Calculated properties

| Crystal | Symmetry | System | Theory | DOS near EF (about ±0.4 eV) [states/eV per atom] |
|---|---|---|---|---|
| Sn6As2Se3S | P-1 | neutral As vacancy, 36-atom cell | HSE06 | 0.249 |